We ran transition-state theory on HSE06-D3(BJ)//r²SCAN+rVV10 on octylphosphonic acid adsorbed on methylated amorphous SiO₂ with 2.8 Si-CH₃/nm² and 1.4 OH/nm² (model of SiOCH) (surface cell area 2.90 nm², p = 10 Pa) (remark: not checked against measurements; one patch of a glass that a learned potential made; the slab may have a lower form) and found that its log10 of the fractional coverage of physisorbed or chemisorbed intact molecules in equilibrium with the gas at 250 °C, not counting reactions is -1.9.

When Mo_2/β-Mo₂N(001) (bare surface) (most stable structure located, not reacted with the substrate) is calculated with r²SCAN+rVV10 (remark: this method missed its lab check; rests on an intact structure that is metastable against reacting with the surface; the program warned about an electronic state; the slab's magnetism may be an artefact), the average adatom–adatom binding energy per atom of the cluster, isolated-adatom reference (positive = attractive) is 0.40 eV, the energy to remove one atom from the cluster as an isolated adatom is 0.79 eV, the E_f/atom, referenced to the bulk metal is 1.99 eV and the average binding energy per atom of the supported cluster, free-atom reference (positive = bound) is 4.00 eV.

When a surface Si atom (bonded to 3 Co and Si, and to C of the adsorbate; level with the adsorbate-free surface's top heavy atom; one of 2 alike) beside intact adsorbed C2H2 on bare CoSi2(111), ending in a Si-Co-Si trilayer (coverage 0.91 per nm²) is calculated with r²SCAN on r²SCAN+rVV10 geometries, the Si Bader charge (ground state) is 1.07 e and the Si Bader charge (core-hole state, incl. hole charge) is 0.14 e.

When an ordered monolayer of the thiol C12H26S (R-SH → RS* + H*, R = dodecyl, H* on a surface anion) on uncoated GaN(101̄0) substrate is calculated with BEEF-vdW on rev-vdW-DF2 geometries (remark: this kind of calculation missed its lab check), the coverage Γ of lowest E per molecule (tested at 2.43, 3.04 and 4.06) is 2.43 molecules/nm².

When the etch step F2(g) → F (on the site's neighbour H) + F (on the site's own Si), with the surface's Si-H parted, which frees HF (the first reaction of F2 near the Si-Si back bond of (*Si)(*SiH)2SiH) on Si(110), with one H on each top Si atom (1.25 nm² cell) is calculated with r²SCAN+rVV10, the ΔZPE_rxn (separated reactants → product) is 0.07 eV.

When SiH3(NMe2) adsorbed on hydroxylated bixbyite Y2O3(111), with 3.1 bridging OH per nm² (coverage 0.52 × 10¹⁴ cm⁻², molecular state) is calculated with ωB97M-V//r²SCAN+rVV10 (remark: not checked against measurements), the adsorption energy, defined as E(adsorbate/surface) − E(surface) − E(free adsorbate) is -1.56 eV.

We ran DFT-LDA on rutile-structured TiO₂ with Ti-site co-substitution of 2 La and 1 Mo per 8-f.u. supercell (energetically most favorable arrangement found, stress-free (P1), referred to the ideal rutile cell with a ≤ b) (remark: the same calculation in r2SCAN+rVV10 missed its lab check; the rutile cell is partly reconstructed; the cell is polar, so this may be a frozen ferroelectric's response; undoped rutile TiO2 comes out much too soft) and found that its soft phonon frequency for polarization along a is 76 cm^-1, its wavenumber of the soft transverse optical phonon polarised along b is 143 cm^-1, its ω_soft (E ∥ c) is 259 cm^-1, its fraction of the a-axis ionic permittivity due to the soft mode is 0.13, its fractional soft-mode contribution to ε_ion along b is 0.22 and its c-axis soft-mode contribution normalized to the c-axis ionic dielectric constant is 0.10.

We ran LDA + Kubo-Greenwood on PBEsol geometries on a random distribution of interstitial hydrogen in Ru-Al compound RuAl [No. 221] (c = 6.1/100 per lattice site, no phonons, direction-averaged) (remark: not checked against measurements) and found that its ρ_res is 4.3 uOhm cm and its specific residual resistivity of the defects ρ0/c is 0.70 μΩ cm per % of sites.